First-principles data

- Mn2CoSn (space group F-43m), -2% biaxial strain in the (111) plane: AM05 computed energy band gap 0.00 eV
- Zn2HgS3 (space group R3m): r2SCAN50 computed energy band gap 4.41 eV
- Ni2BaP2 (space group I4/mmm): DFT (PBEsol) computed energy band gap 0.00 eV; vs lab value: band gap 0 eV (122 type, a metal, no gap)
- Zn2Ti3Hf (space group P-3m1): HSE06 hybrid DFT computed energy band gap 0.00 eV
- Al2ScN3 (space group I-4m2): DFT (PBEsol) computed energy band gap 2.36 eV
- HfCdMg5O8 (space group Immm): HSE06 hybrid DFT computed energy band gap 4.90 eV
- anatase-type ZrO2 (space group I4_1/amd): DFT (PBEsol) computed energy band gap 3.89 eV; vs lab value: ZrO2 (phase not stated): band gap 5.8 eV
- RhAuSn2 (space group P-3m1): HSE06 hybrid DFT computed energy band gap 0.00 eV
- InTlCs2Te2 (space group Pm), superlattice, 2/2 stacking: r2SCAN0 computed energy band gap 2.35 eV
- LaGeN2F (space group Cmcm): DD-RSH-CAM computed energy band gap 3.35 eV
- ZrSSe (space group P2_1/m), ε_biax = -1.5% in the (100) plane: r2SCAN meta-GGA computed energy band gap 0.70 eV; vs lab value: ZrSSe (P-3m1): band gap 1.46 eV (single crystal, n-type, approximate)
- Ga2BeSiN4 (space group I-42m), at the lattice parameters of BeAl2SiN4: revM11 computed energy band gap 10.20 eV
- CaRbCsCl4 (space group I4mm): HLE17 computed energy band gap 6.13 eV
- hexagonal InGaO3 (space group P63/mmc), -0.75% uniaxial strain along [11-20]: mTASK computed energy band gap 3.31 eV; vs lab value: unstrained InGaO3 (β-Ga2O3 type, C2/m): band gap 3.3 eV (approximate)
- AlGaN2 (space group R3m), ε_biax = -1% in the (10-10) plane: DFT (PBEsol) computed energy band gap 2.57 eV
- TiGe3Te8 (space group P2): HSE06 hybrid DFT computed energy band gap 0.00 eV